DFT results

According to transition-state theory on r²SCAN+rVV10, the reaction Ru(tmm)(CO)3 → Ru(tmm)(CO)2* + CO (Ru(tmm)(CO)3 = tricarbonyl(trimethylenemethane)ruthenium) at a full inhibitor layer of 3-hexyne (bound by hexyne + H* → C6H11*; 2.8 per nm²), less one molecule per cell, on (0001) surface of wurtzite CoO bearing 5.7 bridging OH groups per square nanometre, representing cobalt native oxide (10 Pa gas pressure, 1.40 nm² cell) (remark: not checked against measurements; an unconfirmed saddle; with estimated vibrations) has a Arrhenius activation energy of the reaction from the adsorbed state (250 °C) of 1.69 eV, a log10 of the prefactor of the reaction from the adsorbed state in s⁻¹ (250 °C) of 13.0, a log10 of the rate constant of the reaction from the adsorbed state in s⁻¹ (250 °C) of -3.3, a log10 of the reverse rate constant in s⁻¹ (250 °C) of 8.2 and a log10 of the reaction probability per collision (250 °C) of -15.2.
According to r²SCAN+rVV10, the reaction AlEt3 → AlEt2* + Et* (AlEt3 = triethylaluminium) at a full inhibitor layer of aniline (bound by aniline → C6H6N* + ½ H2; 5.4 per nm²) on Cu(111) (clean surface) (slab cell with a surface area of 1.48 nm²) (remark: not checked against measurements; a structure isn't fully relaxed; a surface atom is drawn up, over an unknown barrier; an inhibitor lifts off the surface, over an unknown barrier; from a constrained structure, not a true saddle; includes a rearrangement of the surface; the inhibitors move aside, over an unknown barrier) has a transition-state energy (relative to the separated reactants) of 3.94 eV, an activation barrier (from the adsorbed state) of 4.49 eV and a shift of the transition-state energy by the inhibitor (inhibited less uninhibited surface, each at its best site) of 5.25 eV.
According to transition-state theory on ωB97M-V//r²SCAN+rVV10, the reaction N-H* + Hf(NMe2)4 → N-Hf(NMe2)3* + HNMe2 (Hf(NMe2)4 = tetrakis(dimethylamido)hafnium) at a full inhibitor layer of 1,2-ethanedithiol (bound by ethanedithiol + NH2* → C2H5S2* + NH3; 3.4 per nm²) on amorphous Si3N4 with 4.3 NH2 and 4.3 NH per nm² (1.16 nm² cell, gas at 10 Pa) (remark: not checked against measurements; an unconfirmed saddle; its edge-sharing tetrahedra may be unusually reactive; one patch of a glass that a learned potential made; the reference layer relaxed to a lower form; the slab has a lower form; with estimated vibrations) has a log10 of the rate constant of the reaction from the adsorbed state in s⁻¹ (250 °C) of -10.2.
At the HSE06-D3(BJ)//r²SCAN+rVV10 level, the reaction WCl4* + H2 → WHCl3* + HCl on Cu2O(100) with 5.6 bridging OH per nm² (a model of copper's native oxide), carrying the product of O-H* + WCl5 → O-WCl4* + HCl (slab cell with a surface area of 1.43 nm²) (remark: not checked against measurements) shows an activation barrier (from the adsorbed state) of 1.15 eV, a transition-state energy (relative to the separated reactants) of 1.20 eV, a reaction energy (from the separated reactants to the adsorbed products) of 0.66 eV, a reaction energy (from the separated reactants to the separated products) of 1.08 eV and a desorption energy of the gaseous product of 0.41 eV.
At the transition-state theory on HSE06-D3(BJ)//r²SCAN+rVV10 level, the reaction O-H* + MoCp2H2 → O-MoH2(C5H5)* + CpH (MoCp2H2 = bis(cyclopentadienyl)dihydridomolybdenum) on amorphous HfO2 surface bearing 6.7 OH groups per nm² (10 Pa gas pressure, 1.19 nm² cell) (remark: r2SCAN+rVV10 missed its lab check on sticking probabilities; an upper limit; one patch of a glass that a learned potential made) shows a log10 of the net rate per site in s⁻¹, ignoring competing reactions (150 °C) of -15.1, a log10 of the net rate per site in s⁻¹, ignoring competing reactions (250 °C) of -9.9, a log10 of the net rate per site in s⁻¹, ignoring competing reactions (350 °C) of -7.5 and a log10 of the net rate per site in s⁻¹, ignoring competing reactions (450 °C) of -6.6.
According to optB88-vdW//r²SCAN+rVV10, diethylzinc adsorbed on a full inhibitor layer of butanethiol (bound by BuSH → C4H9S* + ½ H2; 5.9 per nm²) on bare Mo(110) (1.54 nm² cell) (remark: not checked against measurements) has a molecular adsorption energy (negative if bound) of -0.53 eV.
According to transition-state theory on optB88-vdW//r²SCAN+rVV10, the reaction Hf(OtBu)4 → Hf(OtBu)3* + OtBu* (Hf(OtBu)4 = tetrakis(tert-butoxo)hafnium) on bare (100) face of TiN (10 Pa gas pressure, 1.78 nm² cell) (remark: r2SCAN+rVV10 missed its lab check on sticking probabilities; crowded by its periodic images) has a Arrhenius activation energy of the reaction from the adsorbed state (250 °C) of 1.73 eV, a log10 of the rate constant of the reaction from the adsorbed state in s⁻¹ (250 °C) of -2.1, a log10 of the reverse rate constant in s⁻¹ (250 °C) of 4.5 and a log10 of the forward rate per site in s⁻¹, ignoring the reverse reaction (250 °C) of -2.1.
At the HSE06-D3(BJ)//r²SCAN+rVV10 level, the reaction Si-H* + MoCl5 → Si-MoCl4* + HCl on Si(110) surface with each topmost Si atom capped by one hydrogen atom (slab cell with a surface area of 1.25 nm²) (remark: r2SCAN+rVV10 missed its lab check on barriers; a spin crossing wasn't calculated; its electronic state is in doubt) shows an activation barrier (from the adsorbed state) of 0.62 eV and a transition-state energy (relative to the separated reactants) of 0.00 eV.
At the transition-state theory on ωB97M-V//r²SCAN+rVV10 level, the reaction Mo(cht)(CO)3 → Mo(cht)(CO)2* + CO (Mo(cht)(CO)3 = tricarbonyl(cycloheptatriene)molybdenum) on hydroxylated m-ZrO2(-111) with 4.5 bridging OH/nm² (10 Pa gas pressure, 1.33 nm² cell) (remark: r2SCAN+rVV10 missed its lab check on sticking probabilities; a lower, reacted state exists; includes a rearrangement of the surface; the saddle may be that of another motion; with estimated vibrations) shows a Arrhenius activation energy of the reaction from the adsorbed state (250 °C) of 1.91 eV and a log10 of the rate constant of the reaction from the adsorbed state in s⁻¹ (250 °C) of -5.7.
At the transition-state theory on rev-vdW-DF2//r²SCAN+rVV10 level, the reaction [C6H5S]* + HfCp(NMe2)3 → NMe2* + [C6H5S]Hf(C5H5)(NMe2)2* (HfCp(NMe2)3 = (cyclopentadienyl)tris(dimethylamido)hafnium) at a full inhibitor layer of benzenethiol (bound by PhSH → C6H5S* + ½ H2; 1.9 per nm²) on Ru(0001) (clean surface) (10 Pa gas pressure, 1.57 nm² cell) (remark: not checked against measurements; an unconfirmed saddle; the product can fall back, so it assumes a further step that takes 1 s; with estimated vibrations) shows a log10 of the net rate per site in s⁻¹, ignoring competing reactions (150 °C) of -23.6, a log10 of the net rate per site in s⁻¹, ignoring competing reactions (250 °C) of -22.1 and a log10 of the net rate per site in s⁻¹, ignoring competing reactions (350 °C) of -21.8.
According to optB88-vdW//r²SCAN+rVV10, the reaction Ru(tmm)(CO)3 → Ru(tmm)(CO)2* + CO* (Ru(tmm)(CO)3 = tricarbonyl(trimethylenemethane)ruthenium) at a full inhibitor layer of 3-hexyne (bound by hexyne → C6H9* + ½ H2; 3.4 per nm²) on Co(0001) (clean surface) (slab cell with a surface area of 1.47 nm²) (remark: not checked against measurements; the top is only an upper limit; the top may be a constrained point on the way into the layer) has a transition-state energy (relative to the separated reactants) of 1.85 eV.
According to rev-vdW-DF2//r²SCAN+rVV10, MoO2Cl2 adsorbed on a full inhibitor layer of octylphosphonic acid (bound by OctPO3H2 + OH* → PC8H18O3* + H2O; 4.1 per nm²) on amorphous SiO2 surface bearing 4.1 OH groups per nm² (slab cell with a surface area of 1.45 nm²) (remark: not checked against measurements; one patch of a glass that a learned potential made; the slab has a lower form) has a molecular adsorption energy (negative if bound) of -0.44 eV.
According to r²SCAN+rVV10, the reaction [C4H9S]* + MoO2(acac)2 → acac* + [C4H9S]MoO2(acac) (MoO2(acac)2 = bis(acetylacetonato)dioxomolybdenum) at a full inhibitor layer of butanethiol (bound by BuSH → C4H9S* + ½ H2; 6.1 per nm²) on W(110) (clean surface) (slab cell with a surface area of 1.48 nm²) (remark: not checked against measurements; from a constrained structure, not a true saddle; its electronic state is in doubt) has a transition-state energy (relative to the separated reactants) of 6.77 eV and an activation barrier (from the adsorbed state) of 7.47 eV.
At the r²SCAN+rVV10 level, tricarbonyl(trimethylenemethane)ruthenium adsorbed on clean amorphous Al2O3 (slab cell with a surface area of 1.11 nm²) (remark: one patch of a glass that a learned potential made; the adsorbed molecule has a nearly broken bond) shows a molecular adsorption energy (negative if bound) of -1.39 eV.
According to HSE06-D3(BJ)//r²SCAN+rVV10, the reaction O-[C5H13O2Si]* + MoCl5 → O-MoCl4* + [C5H13O2Si]Cl at a full inhibitor layer of trimethoxy(propyl)silane (bound by Si(nPr)(OMe)3 + H* → SiC5H13O2* + CH4O; 2.0 per nm²), less one molecule per cell, on amorphous WO3 with 4.1 × 10¹⁴ OH/cm² (model of W native oxide) (slab cell with a surface area of 1.46 nm²) (remark: not checked against measurements; an unconfirmed saddle; one patch of a glass that a learned potential made) has a transition-state energy (relative to the separated reactants) of 0.23 eV and an activation barrier (from the adsorbed state) of 1.29 eV.
At the rev-vdW-DF2//r²SCAN+rVV10 level, the reaction Hf(NMe2)4 → C8H23HfN4* + H* (by C-H scission; Hf(NMe2)4 = tetrakis(dimethylamido)hafnium) at a full inhibitor layer of butanethiol (bound by BuSH → C4H9S* + H*; 4.4 per nm²) on pristine NiSi(010) in the Pnma setting, where b is the smallest lattice parameter (slab cell with a surface area of 1.13 nm²) (remark: not checked against measurements; crowded by its periodic images; the slab has a lower form) shows an activation barrier (from the adsorbed state) of 2.73 eV.